Simulation summary

formula	symmetry	case	functional	remark	result
a-In-Ga-O (cation ratio In:Ga = 3:1)	-	O atom (bonded to 2 In and 1 Ga at 1.78 to 2.14 Å), defect-free, quenched sample 3	DFT (r2SCAN)	such values missed their lab check; a learned potential made the glass	¹⁷O C_Q 4.57 MHz; EFG asymmetry parameter η 0.74
isolated system of one neutral antimony atom and one neutral lutetium atom	-	lowest electronic state found, classical scattering by the repulsive part of the potential, by centre-of-mass energy	scalar-relativistic CCSD(T)	not checked against measurements	momentum-transport cross section for collisions at 100 eV 5.61 Å²
GaN (space group P6_3mc) doped with 9.2×10²⁰ cm⁻³ of Sn replacing 2.08% of the Ga atoms	-	periodic array of neutral dopants, at the undoped r2SCAN lattice, no spin-orbit coupling	DFT (r2SCAN)	the same calculation in HSE06 missed its lab check	Fermi level with the valence band maximum set to zero 3.336 eV; doping-induced increase in optical bandgap 1.167 eV; electron conductivity effective mass 0.443 m₀; unscreened plasma energy ħω_p 1.69 eV
(0001) surface of α-quartz (SiO2) with 9.7 geminal silanol groups per nm²	-	O atom (bonded to Mo) of intact adsorbed MoOCl4, coverage 0.70 per nm²	r2SCAN ΔSCF on r2SCAN+rVV10 geometries	its lab check passed, but had no case like this; less sure, as electrons probably drifted into a level that the hole pulls down	BE(O 1s) relative to E_vac of the surface prior to adsorption (single-line experimental calibration) 538.12 eV; binding energy offset of the oxygen 1s photoemission peak from the substrate's own peak 0.11 eV; final-state contribution to the O 1s core-level shift relative to the substrate peak -1.75 eV
amorphous InGaZnO4 (cooled at 270 K/ps)	-	O atom (neighbours Ga at 1.79 Å (which has 4 O), Zn at 1.91 Å (4 O), Zn at 1.92 Å (4 O); 2.41 Å from the defect) at interstitial H (charge 0; as H on metal; nearest metals Zn at 1.8 Å, Zn at 2.0 Å, In at 2.3 Å, Ga at 2.7 Å and Ga at 3.1 Å)	HSE06 on r2SCAN geometries	a learned potential made the glass; this form is never the stable one in HSE06	s-orbital spin population in the atom's PAW sphere 0.004 electrons; p spin population ρp inside the atom's PAW sphere 0.071 electrons
gaseous SbF2Cl	-	name: chlorodifluoroantimony	r2SCAN-D4//ωB97X-D3(BJ)	not checked against measurements	vertical ionisation energy (VIE) 11.29 eV; AIE 11.10 eV; vertical electron affinity (VEA) 0.28 eV; adiabatic electron affinity (AEA) 1.46 eV; negative-ion vertical detachment energy 3.18 eV
β-Si3N4(0001) with 6.0 OH/nm² and 6.0 NH/nm²	-	reaction O-H* + HfCp2Me2 → O-Hf(C5H5)Me2* + CpH (HfCp2Me2 = bis(cyclopentadienyl)dimethylhafnium), 1.50 nm² cell	r2SCAN+rVV10	this method missed its lab check on barriers; the slab has a lower form	ETS − EIS, with the adsorbed state as initial state (IS) 1.69 eV; energy of the transition state with respect to the separated reactants 0.99 eV
gaseous Mg(NH2)	-	name: amidomagnesium	binary-encounter-Bethe (BEB) theory on Hartree-Fock orbitals with an ωB97M-V threshold	not checked against measurements	total electron-impact ionization cross section at 50 eV 6.30 Å²; total electron-impact ionization cross section at 70 eV 6.18 Å²; total electron-impact ionization cross section at 100 eV 5.68 Å²; total electron-impact ionization cross section at 200 eV 4.21 Å²; total electron-impact ionization cross section at 500 eV 2.35 Å²; total electron-impact ionization cross section at 1000 eV 1.40 Å²
interstitial N atom beneath the ZrSi2(021) surface with Si termination	-	axes c < a < b, 1.6 N atoms/nm², most stable site up to 2.58 Å deep	BEEF-vdW on rescaled rev-vdW-DF2 geometries	the same calculation in rev-vdW-DF2 missed its lab check on pure metals; a host atom moved far off its site	N absorption energy E_abs referenced to gas-phase NH3 − 3/2 H2 (negative values are exothermic) 0.96 eV; E_rel with respect to N_ads 1.09 eV
adsorbate-free CoSi2(111) cut to expose an intact Si-Co-Si sandwich layer	-	surface Co atom (bonded to H and 7 Si; 0.6 Å below the adsorbate-free surface's top heavy atom) beside reacted SiH3(NiPr2) (split into C6H16NSi (on Co and Si) and H (on Co and Si)), coverage 0.91 per nm²	PBEsol ΔSCF on r2SCAN+rVV10 geometries	its lab check passed, but had no case like this; its calibration, in a metal, may not carry over; other products may be lower	Co 2p3/2 core-level binding energy relative to EF (calibrated against one experimental peak) 778.53 eV
H* on Ru(0001) with 2.5 pre-adsorbed CN* per nm²	-	1.59 nm² cell	r2SCAN+rVV10//rev-vdW-DF2	the same calculation in rev-vdW-DF2 missed its lab check on clean surfaces	E_form (ref. H2(g)) -0.68 eV
Si–O bond-breaking reaction of water with SiF3-OSiH3 (a cluster mimicking SiO2) promoted by F⁻(aq)	-	3 further explicit waters, etchant at 1 mol/L, associative path	LC-ωPBE-D3(BJ)/SMD//B3LYP-D4	this method missed its lab check; no saddle was found, so a constrained structure stands in for it; in ωB97M-V/SMD it lies below a neighboring minimum, so is no barrier from that side	first transition-state free energy referenced to the reactants at infinite separation (silicon–fluorine bond formation, 25 °C) 19.0 kJ mol⁻¹
bare (111) face of platinum	-	reaction HfCl4 → HfCl3* + Cl* at a full inhibitor layer of trimethoxy(propyl)silane (bound by Si(nPr)(OMe)3 → SiC6H15O3* + ½ H2; 1.8 per nm²), 1.67 nm² cell	r2SCAN+rVV10	-	Bader atomic charge of the Pt atom taking part in the reaction, at the transition state 0.09 e; Bader atomic charge of the Hf atom taking part in the reaction, at the transition state 2.36 e; Bader atomic charge of the Cl atom taking part in the reaction, at the transition state -0.48 e
3C-SiC	-	S_{C} defect	DFT (r2SCAN)	-	Q_Bader(S), q = +2 -1.65 e; Q_Bader(S), q = +1 -1.64 e
Mn replacing Al at the Σ5 (310) symmetric tilt boundary about [001] in the θ phase CuAl2	-	one solute atom per 0.91 nm²	DFT (PBEsol)	not checked against measurements	E_seg,min (from a substitutional site in bulk CuAl2, negative if bound) -0.33 eV
the gas-phase dissociative ionization e⁻ + Te(vinyl)Cl → Te(vinyl)⁺ + Cl + 2 e⁻	-	-	CCSD(T)//ωB97X-D3(BJ)	not checked against measurements	0 K thermochemical limit for the reaction 10.84 eV
perovskite superlattice with SrTiO3 and LaAlO3 layered parallel to the (001) plane	-	1 and 1 cation planes in turn, stress-free, space group P4bm	DD-PBE0 on r2SCAN+rVV10 geometries	not checked against measurements	computed bandgap 3.63 eV
zinc-blende ZnSe	F-43m, No. 216	Cu_{i} defect	DD-RSH-CAM	a lower state may be missing; this method missed its lab check	most positive thermodynamically stable charge state 1 e; lowest value of q among the stable charge states 0.00 e
adsorbate-free Mo (110) facet	-	Cl atom (bonded to 3 Mo of the surface; one of 4 alike) of reacted MoCl5 (split into ClMo (on Mo) and 4 × Cl (on Mo)), coverage 0.89 per nm²	r2SCAN+rVV10	other products may be lower	distance from Cl to the nearest surface Mo atom 2.47 Å; Cl-Mo bond length to surface (max) 2.59 Å; vertical offset Δz from the highest non-H atom of the pre-adsorption surface 2.0 Å
isolated system of one neutral hydrogen atom and one neutral bismuth atom	-	lowest electronic state found, classical scattering by the repulsive part of the potential, by centre-of-mass energy	scalar-relativistic r2SCAN	not checked against measurements	momentum-transport cross section for collisions at 100 eV 1.34 Å²; momentum-transport cross section for collisions at 300 eV 0.648 Å²; momentum-transport cross section for collisions at 1000 eV 0.250 Å²; momentum-transport cross section for collisions at 3000 eV 0.0907 Å²
alpha-Al2O3	-	H_{i}–Mg_{Al} center, charge +2, spin 1, about C1 symmetry, nucleus: O with 4 Al at 1.88 to 2.03 Å, 4.47 Å from the atom with the most spin	hybrid DFT (HSE06)	-	p contribution to the site's PAW-sphere spin magnetisation 0.138 electrons
electron-attachment-induced H2O loss from gas-phase AlCl3(OH2) giving AlCl3⁻	-	-	CCSD(T)//ωB97X-D3(BJ)	not checked against measurements	0 K thermochemical limit for the reaction -0.22 eV
the aqueous cleavage of the B-O bond of B(OH)F-OSi(OH)3 (a cluster model of borosilicate glass) by HF with H3O⁺	-	3 further explicit waters, etchant at 1 mol/L, its parts already together, associative path	ωB97M-V/C-PCM//B3LYP-D4	this method missed its lab check; rough, as its top isn't a saddle	effective activation Gibbs energy at 25 °C (maximum rise above the lowest preceding minimum, reactants and off-path minima included) 48.3 kJ mol⁻¹; common logarithm of the transition-state theory (TST) rate per bond per second with 1 molar pre-associated etchant at 25 °C 4.3
otherwise H-terminated Si(001)-(2×1)	-	reaction F* + H* → HF(g) (recombinative desorption) at the two atoms of one dimer (Si-F and Si-H), 2.36 nm² cell	HSE06-D3(BJ)//r2SCAN+rVV10 with a CCSD(T) cluster correction	r2SCAN+rVV10 missed its lab check on barriers; the saddle may be that of another motion	activation energy 2.96 eV; reverse energy barrier from the product state before desorption 0.01 eV; overall barrier height including desorption, max(Ej − Ei) over all states i and later states j 3.14 eV
P-substituted 2H-MoS2 (P63/mmc, 6.25% of the S sublattice, 2.3×10²¹ dopants/cm³)	-	bulk layered crystal, periodic array of neutral dopants, at the undoped r2SCAN+rVV10 lattice, no spin-orbit coupling	TASK on r2SCAN+rVV10 geometries	the same calculation in HSE06 missed its lab check	optical mass m_opt with the acceptors replaced by host atoms and jellium at the same hole count 0.946 m₀; unscreened intraband plasma energy ħω_p of the undoped host cell charged with an equal number of holes in jellium 1.83 eV
gas-phase reaction ZrCl2(OH)2⁻ → ZrCl2(OH) + OH⁻	-	-	ωB97M-V//ωB97X-D3(BJ)	not checked against measurements	dissociation energy D_0 4.19 eV
aqueous cleavage of the Si-F bond of Si(OSiH3)3-F (a cluster model of fluorinated SiO2) by water (helped by NH4⁺)	-	3 further explicit waters, etchant at 1 mol/L, associative path	PBE0-D3(BJ)/SMD//B3LYP-D4	this method missed its lab check; in ωB97M-V/SMD it lies below a neighboring minimum, so is no barrier from that side	ΔG of TS2 vs. separated reactants (H transfer, 25 °C) 57.6 kJ mol⁻¹
CH3CHC on the (211) surface of iridium	-	-	RPBE//rev-vdW-DF2	the same calculation in rev-vdW-DF2 missed its lab check	formation energy with CH4(g) and H2(g) as reference states 2.70 eV
a-In–Ga–Zn–O with cation ratio In:Ga:Zn = 3:1:2	-	15 O atoms (those within 4 Å of the defect) at an O vacancy holding two H (charge 0; as two H on metals; the missing O was bonded to 2 In and 1 Ga; nearest metals Ga at 1.8 Å, In at 2.1 Å, In at 2.4 Å, Ga at 3.4 Å and Zn at 3.5 Å)	DFT (r2SCAN)	not checked against measurements; a learned potential made the glass	average initial-state O 1s core-level binding energy shift relative to the same atoms in the defect-free structure -0.04 eV
the reaction SiH2Cl* → SiH2* + Cl* on Ru/Si-terminated CsCl-type RuSi(110)	-	-	optB88-vdW//rev-vdW-DF2	not checked against measurements	reaction energy for separately adsorbed reactants and products 0.64 eV
Mg4Rh7P6	Im-3m	r2SCAN structure	HSE06 + Boltzmann transport with a constant mean free path	the same calculation in r2SCAN missed its lab check	low-field ordinary Hall constant at 295 K (positive if hole-like) 11.5 ×10⁻¹⁰ m³/C
an adatom of Fe on free-standing monolayer 2H-WS2	-	-	rev-vdW-DF2	such values missed their lab check	(+/0) thermodynamic transition level above the valence band edge 0.58 eV; (+/0) thermodynamic transition level below the conduction band edge 1.28 eV; (+1/0) charge transition level relative to the vacuum level -5.35 eV